Computed values

corundum (aluminum(III) oxide), Al-site Si adjacent to interstitial H, +1 charge state, S = 1/2, symmetry close to C1 by r²SCAN on HSE06 geometries (remark: this charge is never the stable one) → combined contribution of all aluminum atoms to the net spin magnetisation 0.01 electrons, combined contribution of all hydrogen atoms to the net spin magnetisation 0.66 electrons, combined contribution of all oxygen atoms to the net spin magnetisation 0.33 electrons, combined contribution of all silicon atoms to the net spin magnetisation 0.00 electrons
beta-gallium sesquioxide (No. 12), Ga-site Al adjacent to a native O interstitial, q = +1, S = 1/2, 6-fold coordinated Ga site with a mean O–Ga distance of 2.00 Å, approximate C1 symmetry by HSE → combined contribution of all aluminum atoms to the net spin magnetisation 0.00 electrons, combined contribution of all gallium atoms to the net spin magnetisation -0.01 electrons, combined contribution of all oxygen atoms to the net spin magnetisation 1.01 electrons
wurtzite AlN (P63mc), vacancy of N next to interstitial H, charge -1, spin 1/2, about C1 symmetry by HSE → combined contribution of all aluminum atoms to the net spin magnetisation 0.69 electrons, combined contribution of all hydrogen atoms to the net spin magnetisation 0.04 electrons, combined contribution of all nitrogen atoms to the net spin magnetisation 0.28 electrons
monoclinic hafnium(IV) oxide, Hf-site Al adjacent to interstitial F, -1 charge state, S = 1/2, symmetry close to C1 by r²SCAN on HSE06 geometries (remark: this charge is never the stable one) → combined contribution of all aluminum atoms to the net spin magnetisation 0.00 electrons, combined contribution of all fluorine atoms to the net spin magnetisation 0.00 electrons, combined contribution of all hafnium atoms to the net spin magnetisation -0.03 electrons, combined contribution of all oxygen atoms to the net spin magnetisation 1.03 electrons
indium gallium zinc oxide (No. 10), Zn-site Al adjacent to a Zn monovacancy, Ga/Zn row ordering, 0 charge state, spin-1/2, near-C1 symmetry by HSE (remark: this charge is never the stable one) → combined contribution of all aluminum atoms to the net spin magnetisation 0.00 electrons, combined contribution of all gallium atoms to the net spin magnetisation -0.02 electrons, combined contribution of all indium atoms to the net spin magnetisation 0.00 electrons, combined contribution of all oxygen atoms to the net spin magnetisation 1.01 electrons, combined contribution of all zinc atoms to the net spin magnetisation 0.01 electrons
4H-carborundum (No. 186), Si-site Al adjacent to a C monovacancy, 4H, charge state -2, S = 1/2, hexagonal Si and quasi-cubic C sites, approximately Cs symmetry by PBEsol on HSE06 geometries → combined contribution of all aluminum atoms to the net spin magnetisation 0.09 electrons, combined contribution of all carbon atoms to the net spin magnetisation 0.32 electrons, combined contribution of all silicon atoms to the net spin magnetisation 0.59 electrons
diamond cubic elemental silicon, substitutional Al atom adjacent to a substitutional Al atom, -1 charge state, S = 1/2, near-D3d symmetry by HSE → combined contribution of all aluminum atoms to the net spin magnetisation 0.56 electrons, combined contribution of all silicon atoms to the net spin magnetisation 0.44 electrons
sinoite (disilicon dinitride oxide), Si-site Al adjacent to interstitial H, -1 charge state, S = 1/2, symmetry close to C1 by HSE (remark: this charge is never the stable one) → combined contribution of all aluminum atoms to the net spin magnetisation 0.00 electrons, combined contribution of all hydrogen atoms to the net spin magnetisation 0.85 electrons, combined contribution of all nitrogen atoms to the net spin magnetisation 0.10 electrons, combined contribution of all oxygen atoms to the net spin magnetisation 0.05 electrons, combined contribution of all silicon atoms to the net spin magnetisation 0.00 electrons